Simulation summary

According to PBEsol (partly with r²SCAN force constants) + T-matrix and Boltzmann transport, tungsten replacing silicon (W_Si) in 4H-SiC (4H polytype, quasi-cubic Si site, charge q = 0, spin moment 2 μ_B, defect density 1 × 10²⁰ cm⁻³, orientational average) (remark: the same calculation in r2SCAN missed its lab check; leaves out scattering by the defect's spin or reorientation; from a small supercell, whose images affect the defect strongly) has a lattice thermal conductivity at 200 K of 163 W/(m K), a lattice thermal conductivity at 400 K of 102 W/(m K) and a lattice thermal conductivity at 600 K of 76.3 W/(m K).